Calculated properties

monoclinic HfO₂, lithium interstitial defect neighboring tin replacing hafnium, charge state +1
functional: r²SCAN
mean QTAIM charge q(O) of 2 atoms 1.7 Å from the centre of the defect: -1.35 e
Bader charge of one O atom 1.8 Å from the defect center: -1.32 e
Bader charge of one O atom 2.4 Å from the defect center: -1.34 e
mean QTAIM charge q(O) of 2 atoms 2.8 Å from the centre of the defect: -1.34 e
mean QTAIM charge q(O) of 2 atoms 2.9 Å from the centre of the defect: -1.32 e
Bader charge of one Hf atom 3.0 Å from the defect center: 2.65 e